Calculations on cubic InAl₃Sb₄ (P4̄3m, no. 215) with r²SCAN+rVV10 yield a density of 4.66 g cm⁻³, an energy above the convex hull of competing phases of 6 meV atom⁻¹ and an E_coh of 3.34 eV atom⁻¹.
Calculations on tetragonal Cu₁₅Au₄Ge (P4/mmm, no. 123) with r2SCAN yield a density of 11.67 g cm⁻³, an energy above the convex hull of competing phases of 10 meV atom⁻¹, an E_coh of 3.82 eV atom⁻¹ and a DOS at EF of 0.32 per eV per atom.
Calculations on orthorhombic InSbS₃ (Pnma, no. 62) with r²SCAN+rVV10 yield a lowest antisite pair formation energy of 1.07 eV.
Calculations on hexagonal NaCo₂In₉ (P6/mmm, no. 191) with r²SCAN+rVV10 yield a volume of 22.6 Å^3/atom.
With r²SCAN+rVV10, we obtain for TiMo2C2 (C2/c) a density of 7.54 g cm⁻³, an energy above the convex hull of competing phases of 109 meV atom⁻¹, an E_coh of 6.89 eV atom⁻¹ and a DOS at EF of 0.41 per eV per atom.
With r²SCAN+U+rVV10, we obtain for rhombohedral TiGeO₃ (R3̄, no. 148) a G-modulus of 29 GPa and an elastic modulus of 73 GPa.
With r2SCAN, we obtain for interstitial C in tetragonal WSi2 (I4/mmm) a binding energy (BE) of one additional C atom of -4.77 eV, a lattice volume expansion due to a single carbon interstitial of 9.5 Å3 and a Δμ_tot of the cell upon incorporation of a single C atom of 0.00 μ_B.
With r²SCAN+U, we obtain for BaVSi2O7 (Cmcm) a volume of 13.2 Å^3/atom.
With r2SCAN, we obtain for the (110) facet of gamma-brass Au₅Zn₈ a surface energy σ of 0.97 J/m^2.
With r2SCAN, we obtain for arsenopyrite-type FeAsSe a density of 7.41 g cm⁻³, an energy above the convex hull of competing phases of 82 meV atom⁻¹ and an E_coh of 3.56 eV atom⁻¹. As measured, it has a density of 7.24 g/cm³ (arsenopyrite type, 298 K, X-ray density).
With r2SCAN, we obtain for Cu in dilute solid solution in tetragonal FeIr₄ (I4/m, no. 87) an enthalpy of dissolution per Cu atom of 0.25 eV, an enthalpy of dissolution per Cu atom at saturation of 0.25 eV, a V(cell with one Cu solute) − V(pristine cell) of -0.5 Å3 and an enthalpy of solution at saturation relative to that from the pure element of 0.00 eV.
Calculations on CuCdVO4 (Cmcm) with DD-RSH-CAM with spin-orbit coupling yield a calculated excess of the smallest direct bandgap over the fundamental bandgap at the DD-RSH-CAM level of 0.08 eV.
Calculations on tetragonal Ta₄GeB (P4/mcc, no. 124) with r²SCAN+rVV10 yield a bulk modulus K of 237 GPa.
With r2SCAN, we obtain for the (511̄) facet of monoclinic Ag₈CdAl₂ (C2/m, no. 12) (remark: on (51−1), nearest to Al) an activation barrier Ea for dissociative adsorption of H₂O(g) calculated with the r2SCAN functional of 0.39 eV, a ΔE‡_diss(H₂O*, r²SCAN) of 0.74 eV and a DFT-r2SCAN transition-state energy for bond cleavage in H₂O of 0.39 eV.
Calculations on interstitial Ag in Ra2Mg(PO4)2 (P21/c) with r2SCAN yield a binding energy (BE) of one additional Ag atom of -3.32 eV, a lattice volume expansion due to a single silver interstitial of 16.7 Å3 and a Δμ_tot of the cell upon incorporation of a single Ag atom of 1 μ_B.
Calculations on tetragonal Zn₂SiSe₄ (I4̄2m, no. 121) with r2SCAN yield a lowest antisite pair formation energy of 1.58 eV.
With HSE06, we obtain for tetragonal InPaO₄ (I4₁/amd, no. 141) a calculated energy band gap of 3.88 eV.
Calculations on orthorhombic Y₁₁Al₂₀MoO₄₈ (F222, no. 22) with r2SCAN yield a magnetization M of 0.04 μB/atom.
Calculations on Mg5O4(OH)2 (P-3m1) with HSE06 yield a calculated energy band gap of 6.01 eV.
With r²SCAN+rVV10, we obtain for rhombohedral ScSb₃Te₆ (R3̄m, no. 166) an exfoliation energy (E_exf) of 18.7 meV Å⁻², an isolated-layer ionization energy IE (work function if metallic) of 5.297 eV, a net magnetic moment per unit area of a freestanding monolayer of 0 μB per nm², a calculated smallest direct bandgap minus fundamental bandgap of an isolated layer of 0.23 eV and a calculated bandgap difference ΔEg (isolated layer minus bulk crystal) of 0.16 eV.
Calculations on monoclinic AcNiIn (C2/m, no. 12) with r2SCAN yield an E_form of -0.47 eV atom⁻¹.
With r2SCAN, we obtain for the (100) facet of L12 Zr₃Al (remark: on the Zr side of (100), next to Zr) a ΔE‡_diss(H₂O*, r²SCAN) of 0.16 eV, a final-state energy for H₂O dissociation onto adjacent sites (r2SCAN) of -3.49 eV and a DFT-r2SCAN transition-state energy for bond cleavage in H₂O of -0.705 eV.
Calculations on tetragonal Zr₄Cu₃ (I4/mmm, no. 139) with r2SCAN yield a bulk modulus K of 119 GPa.
Calculations on the (213̄0) facet of hexagonal BiAuO₂ (P6₃/mmc, no. 194) with r2SCAN (remark: perhaps lowered by a distortion) yield a surface energy σ of 0.14 J/m^2.